Computed values

Within HISS, P on Si's site next to interstitial H in 4H-SiC (P63mc) (on the hexagonal site of Si, net spin 0 μB at charge +2 and 1 μB at charge +1, in a metastable form at charge +2) (remark: one charge is never the lowest (negative U); the pair isn't bound at some charges) is found to have a mass-weighted lattice relaxation ΔQ between the +2 and +1 charge states of 4.32 amu^½ Å and a maximum ionic displacement between the +2 and +1 charge states of 1.30 angstrom.
A substitutional Se impurity (SeSi) in Si (silicon) (N↑ − N↓ equivalent to 1 μB at q = +1 and 0 μB at q = 0) was studied in DD-r²SCAN, where its mass-weighted lattice relaxation ΔQ between the +1 and 0 charge states equals 0.34 amu^½ Å and its maximum ionic displacement between the +1 and 0 charge states equals 0.02 angstrom.
Se on N's site in beta-Si3N4 (P63/m) (on the N site with 3 Si neighbours at a mean 1.73 Å, net spin 1 μB at charge +2 and 0 μB at charge +1, in a metastable form at charge +1) was studied in HSE06 hybrid DFT, where its mass-weighted lattice relaxation ΔQ between the +2 and +1 charge states equals 1.21 amu^½ Å and its maximum ionic displacement between the +2 and +1 charge states equals 0.16 angstrom.
Within HSE06 hybrid DFT, Au on Si's site in alpha-quartz SiO2 (P3221) (net spin 0 μB at charge -1 and 1 μB at charge -2) is found to have a mass-weighted lattice relaxation ΔQ between the -1 and -2 charge states of 16.86 amu^½ Å and a maximum ionic displacement between the -1 and -2 charge states of 1.47 angstrom.